crystal  space group  system  theory  remark  computed electronic band gap [eV]
InAl3Sb4 (indium aluminum antimonide)  I-42m, #121  -  HSE06+D3  -  1.61
Ca5Y2O7 (calcium yttrium oxide)  I4/mmm, #139  -  HSE06  -  0.00
Rb3HoO3 (rubidium holmium oxide)  C2/m, #12  -  HSE06  4f levels left out  3.45
BiSnI5 (bismuth tin iodide)  C2/m, #12  -  r²SCAN+rVV10  -  1.88
CsSc2S3  P-3m1  -  r²SCAN  -  0.00
Ba-Mg-Bi compound BaMg2Bi2  I4/mmm, #139  -  HSE06  -  0.56
Y2Bi4S9 (yttrium bismuth sulfide)  C2/m, #12  -  HSE06+D3  -  2.15
La8Gd8Al16O47  Pm  -  HSE06  -  2.41
InAlTe2 (indium aluminum telluride)  I4/mcm, #140  -  HSE06  -  0.30
Hf3Zr9O23 (hafnium zirconium oxide)  P1, #1  -  HSE06  -  2.12
BiTa3O9  Pnma  start: r²SCAN  GW (G0W0 from r²SCAN)  -  4.42
Zn3W3O8 (zinc tungsten oxide)  P6_3mc, #186  -  HSE06  -  1.94
Pt14CuGe (platinum copper germanide)  R3m, #160  -  GGA-PBEsol  -  0.00
BaSnO (barium tin oxide)  P4/nmm, #129  -  r²SCAN+rVV10  -  0.00
YSn2O3Cl  P4/nmm, #129  -  r²SCAN  -  1.40
PbTiI6 (lead titanium iodide)  P-31c, #163  -  DD-r²SCANH with spin-orbit coupling  -  1.71